Calculated properties

Zr6Ir5Cu [Immm] was studied in DFT-r2SCAN, where its N(E_F) equals 0.83 per eV per atom.